Relaxed structures from a DFT study of the gas-phase ligand exchange RhCl3 + BBr3 → RhBrCl2 + BBr2Cl

They can include metastable forms and fragments. Learned potentials proposed many of the starting structures.

A free molecule (1 Br, 2 Cl and 1 Rh atoms, triplet), relaxed in ωB97X-D3(BJ):
4
pbc="F F F"
Rh -0.038 0.211 -0.274
Br 0.201 -1.182 1.54
Cl 0.429 2.156 0.58
Cl -0.593 -1.185 -1.847

A free molecule (1 Br, 2 Cl and 1 Rh atoms, quintet), relaxed in ωB97X-D3(BJ):
4
pbc="F F F"
Rh -0.012 0.019 -0.046
Br 0.465 -0.778 2.101
Cl -1.989 -0.425 -0.939
Cl 1.536 1.185 -1.117

The products' complex (1 B, 3 Br, 3 Cl and 1 Rh atoms, singlet), relaxed in ωB97X-D3(BJ):
8
pbc="F F F"
Rh -0.425 0.905 -0.672
Cl -2.395 1.861 -0.295
Cl 0.599 2.869 -0.839
Cl 1.143 -2.691 1.322
Br 1.7 -0.516 -1.016
B 0.52 -1.324 0.418
Br 0.144 0.412 1.561
Br -1.286 -1.517 -0.478

An intermediate (1 B, 3 Br, 3 Cl and 1 Rh atoms, singlet), relaxed in ωB97X-D3(BJ):
8
pbc="F F F"
Rh 0.197 0.615 -1.029
Cl 2.046 1.795 -1.363
Cl -1.092 2.255 -1.767
Cl 1.324 -1.384 -0.058
Br -1.707 -1.029 -0.466
B -0.224 -1.089 0.915
Br -0.029 0.988 1.286
Br -0.516 -2.152 2.483

The reactants' complex (1 B, 3 Br, 3 Cl and 1 Rh atoms, singlet), relaxed in ωB97X-D3(BJ):
8
pbc="F F F"
Rh 0.485 -1.092 -0.084
Cl 0.984 -2.379 -1.807
Cl 0.864 -2.683 1.399
Cl -1.71 -1.351 -0.202
Br 0.244 1.11 -1.5
B -0.176 1.921 0.177
Br -0.796 3.673 0.318
Br 0.105 0.802 1.698
